Calculated properties

crystal	space group	system	functional	remark	calculated minimum vertical band gap [eV]	experiment
orthorhombic ScNaSnS₄	No. 74	keeping the ScAgSnS₄ lattice	r2SCAN	-	0.984	-
tetragonal CuAl₂PSe₂	No. 119	keeping the CuAl₂PTe₂ lattice	HSE12	-	2.017	-
orthorhombic La₃TiO₄Cl₅	No. 62	-2% (100) biaxial strain	PBEsol	-	3.518	-
trigonal PbCd₂SeTe₂	No. 156	0.5 GPa	SCAN+rVV10	-	0.590	-
orthorhombic Si₇C	No. 25	keeping the Ge₇C lattice	HSEsol	-	0.419	-
monoclinic Ca₂SiS₄	No. 11	-	HSE06	-	3.886	-
orthorhombic TlPbCl₃	No. 62	keeping the TlPbBr₃ lattice	evGW0@PBEsol	doubtful: a control may not isolate what it is meant to, or may not be quite as described	4.716	-
rhombohedral AgAu₃In₄O₈	No. 166	-	GW (G0W0@r²SCAN)	-	1.437	-
spinel TiS₂	-	-	r²SCANh	-	0.290	-
α-Zn3P2	P42/nmc	+2.4% uniaxial strain along [001], other dimensions held	mBJ	-	1.356	unstrained Zn3P2 (P42/nmc): band gap 1.5 eV
monoclinic RbVCl₆	No. 12	-	sX-LDA	-	1.780	-
monoclinic Sr₂BiSbO₄BrCl	No. 6	8 GPa	HSE12s	-	4.814	-
rhombohedral Sn₅S₂Se₂Te	No. 160	+1.6% (10-10) biaxial strain, out-of-plane dimension fixed	GAM	-	0.892	-
monoclinic Ba₂YInAg₂S₂Se₄	No. 12	uniaxially strained by -0.75% along [100]	r²SCAN0	-	2.290	-
InCuTiCl6	P312	-	HSE06	-	1.114	-
monoclinic Li₂CuPS₄	No. 7	keeping the Li₂CuSbS₄ lattice	r2SCAN	-	2.392	-